crystal, symmetry, system, theory, shortest Cl-Cu distance [Å], displacement of Cl off the lattice site [Å]
Cu, "Fm-3m, no. 225", "pair of substitutional Ru and Cl atoms on the Cu sublattice, supercell of 108 sites, pair distance 2.38 Å, ideal sites 2.53 Å apart, 4 shared host neighbours", r2SCAN, 2.56, 0.13